orthorhombic CuInSeS in I2₁2₁2₁, No. 24 was studied in HSE06, where its lattice thermal conductivity κa at 300 K (Boltzmann transport, HSE06 hybrid functional) equals 5.77 W/mK, its bb component of the lattice thermal conductivity tensor at 300 K (BTE with HSE06 force constants) equals 5.46 W/mK, its lattice thermal cond. κ_latt ∥ c (T = 300 K, HSE06, Boltzmann eq.) equals 5.54 W/mK, its thermal-conductivity-weighted median phonon mean free path at 300 K from HSE06 BTE calculations equals 191.5 nm, its average isotopically pure lattice thermal conductivity at 300 K (BTE, HSE06) equals 5.61 W/mK and its fraction of the scattering of heat-carrying phonons arising from four-phonon (4ph) processes in an HSE06 Boltzmann transport calculation at 300 K equals 18.0 %.

orthorhombic K₂Zn₃SiAs₄ in Ibam, No. 72 was studied in HSE06, where its theoretical minimum vertical gap between the valence and conduction bands equals 1.14 eV.

Within PBEsol, zincblende HgTe (temperature: 300) (remark: without scattering by electrons) is found to have a lattice thermal conductivity along the most conductive direction at 300 K from the Boltzmann transport equation with PBEsol of 1.91 W/mK, a PBEsol-BTE mean phonon thermal conductivity at 300 K neglecting phonon-isotope scattering of 1.92 W/mK, a lattice thermal conductivity along the a axis at 300 K from the Boltzmann transport equation with the PBEsol functional of 1.91 W/mK, a BTE-calculated LTC parallel to the b axis at 300 K using the PBEsol functional of 1.91 W/mK and a phonon contribution to the thermal conductivity along c at 300 K (Peierls–Boltzmann equation, GGA-PBEsol) of 1.91 W/mK. In experiments on it, the thermal conductivity is 0.02 W/(cm K), or 2 W/(m K) and the thermal conductivity is 2 W/(m K) (298 K, undoped).

monoclinic MoOs₂ in C2/m, No. 12 was studied in r2SCAN, where its magnetization M equals 0.00 μB/atom.

The (103) surface of Sr2AlSbO6 in I4/m was studied in r²SCAN+rVV10, where its surface energy equals 1.74 J m-2.

Within r2SCAN, B2 PtAl in Pm-3m is found to have an E_form of -0.98 eV/atom. In the lab, PtAl (P213) shows a formation enthalpy of -47.95 kcal/mol, or -1.04 eV/atom (298 K).

Within AMSET without the carriers' screening of phonons (r²SCAN's bands fitted to HSE06's, with spin-orbit coupling), stannite Cu2ZnSiTe4 in I-42m is found to have a hole mobility at 600 K (AMSET) of 111 cm²/Vs, a p-type PF_max (AMSET, 600 K) of 29.6 μW/(cm K²), a p-type Seebeck coefficient S (10¹⁹ cm⁻³, 600 K, AMSET) of 349 uV/K, a dimensionless figure of merit at 600 K, optimized over hole concentration, for an assumed phonon thermal conductivity of 0.98, an AMSET hole mobility along the second-best axis at 600 K of 109 cm²/Vs and a polar optical phonon scattering rate of holes in the pure crystal at 600 K of 30.0 per ps.

Within r2SCAN, the (100) surface of Fe6IrSi in P4/mmm is found to have a surface energy of 2.23 J m-2.